Calculated properties

Task: estimate the PET-OMAD-S (machine-learned potential) result for Cu2GeTe3 (space group Fdd2).
Answer: energy relative to the Cc phase 1.60 meV/atom